Calculated properties

| Crystal | Symmetry | System | Theory | Remark | Result | measured |
|---|---|---|---|---|---|---|
| Nb2Ca4O9 | P3c1, no. 158 | - | HSE06 hybrid DFT | - | theoretical least direct gap 5.10 eV | - |
| Ga3SeS2(20-1) surface | C2/m, no. 12 | - | r2SCAN+rVV10 | - | surface energy 0.13 J/m2 | - |
| YDy3O6 | Ia-3, no. 206 | - | HSE06 hybrid DFT | - | volume 14.8 Å³/atom | - |
| ordered Cd0.75Zn0.25Se | P-43m, no. 215 | - | perturbation theory (r2SCAN) | - | electronic permittivity, as AMSET was given it 6.5 | - |
| Ti4GeB4N | R3m, no. 160 | - | r2SCAN meta-GGA | - | bulk modulus 220 GPa | - |
| Y2TeO6 | P321 | - | r2SCAN meta-GGA | - | shear modulus 49 GPa; Young's modulus 131 GPa | - |
| rock-salt zirconium nitride | Fm-3m, no. 225 | - | GGA-PBEsol | - | logarithmic mean energy of the phonons that couple 32.3 meV; London penetration depth without defects 29 nm; coherence length without defects 100 nm; spread of the superconducting gap over the Fermi surface 43 %; product of λ and the phonons' mean square energy 1152 meV² | - |
| MgLi2SiTe4 | I-4, no. 82 | - | r2SCAN meta-GGA | - | volume 30.9 Å³/atom | - |
| Lu3Se4 | I4/mmm, no. 139 | - | r2SCAN+rVV10 | - | volume 24.4 Å³/atom | - |
| In2SrAsP | P63mc, no. 186 | - | G0W0 with spin-orbit coupling | - | theoretical band gap 0.75 eV | - |
| Sc6Ca2S9 | P-31m, no. 162 | - | r2SCAN+rVV10 | - | bulk modulus 80 GPa | - |
| NbTi6N7 | R-3, no. 148 | - | r2SCAN meta-GGA | - | volume 9.7 Å³/atom | - |
| K2Hf3O8 | C2/m, no. 12 | - | HSE06 hybrid DFT | - | theoretical least direct gap 3.60 eV; density 5.59 g/cm³; energy above competing phases 43 meV/atom | - |
| calcium sulfate (CaSO4) | P21/c, no. 14 | - | HSE06 hybrid DFT | - | theoretical band gap 7.94 eV | - |
| Al2Ta3 | Cmmm, no. 65 | compare: mixture | GGA-PBEsol | - | volume in PBEsol 16.67 Å³ per atom; formation energy in PBEsol -0.224 eV per atom | - |
| Re3B | R-3c, no. 167 | - | r2SCAN meta-GGA | - | shear modulus 162 GPa; Young's modulus 422 GPa | - |
| Ti9Ge7 | I-42m, no. 121 | - | r2SCAN meta-GGA | - | volume 15.8 Å³/atom | - |
| FeCrF6 | R-3 | temperature: 300 | Boltzmann equation in r2SCAN+U | without scattering by spins | mean lattice thermal conductivity in r2SCAN+U at 300 K 10.5 W/(m K); lattice thermal conductivity in its worst direction at 300 K by the Boltzmann equation in r2SCAN+U 8.85 W/(m K); ratio of the best direction's lattice thermal conductivity to the worst's at 300 K by the Boltzmann equation in r2SCAN+U 1.56 | - |
| ZrSn2O6 | C2/m | - | r2SCAN meta-GGA | - | bulk modulus 142 GPa | - |
| W3Sn2Ti3CdO18 | P-1, no. 2 | - | r2SCAN meta-GGA | - | volume 12.2 Å³/atom | - |
| red mercuric iodide | - | carriers: both | HSE06 with spin-orbit coupling where it matters | - | mean electron mass 0.23 m_e | HgI2 (phase not stated): electron mass 0.37 m_e (single crystal, in the basal plane, 1.2 K, cyclotron resonance) |
| Mo8O15N | P1, no. 1 | - | r2SCAN meta-GGA | - | density 6.43 g/cm³; energy above competing phases 27 meV/atom; cohesive energy 5.83 eV/atom; states at Fermi level 0.24 per eV per atom | - |
| iridium diphosphide (IrP2) | Fdd2, no. 43 | - | r2SCAN meta-GGA | - | volume 15.3 Å³/atom | - |
| ScGeSb | P4/nmm, no. 129 | - | r2SCAN+rVV10 | - | shear modulus 59 GPa; Young's modulus 144 GPa | - |
| Sn2BaO5 | Pbam, no. 55 | wavelength: 266, thickness: 1000, diameter: 30, bias: 2, gap: HSE06, bands: semilocal, hole mobility: 0.75 | a device simulation on DFT inputs | with an input set by hand | mobility of holes in the photodiode 0.8 cm²/(V s) | - |
| Sn2Rh3Ge(10-11) surface | P-62m, no. 189 | - | r2SCAN meta-GGA | - | surface energy 1.44 J/m2 | - |
| lanthanum yttrium oxide (LaYO3) | R-3, no. 148 | - | HSE06 hybrid DFT | - | net moment 0.00 μB/atom | - |
| Sn3Mn8Ca4K4Sb5 | P4mm, no. 99 | - | r2SCAN meta-GGA | - | density 4.38 g/cm³; energy above competing phases 32 meV/atom; cohesive energy 3.06 eV/atom; states at Fermi level 0.40 per eV per atom | - |
| ZnLuPO | R-3m, no. 166 | - | r2SCAN+rVV10 | - | net moment 0.00 μB/atom | - |
| ScMo3O8H(11-20) surface | P63mc, no. 186 | - | r2SCAN+U | - | surface energy 1.44 J/m2 | - |
| ZrY3O | Pm-3m, no. 221 | - | Meep, on r2SCAN | - | wire-grid extinction ratio at 365 nm 19.5 dB; wire-grid transmittance at 365 nm 63 % | - |
| BeZr3B5 | Amm2, no. 38 | - | r2SCAN meta-GGA | - | bulk modulus 220 GPa | - |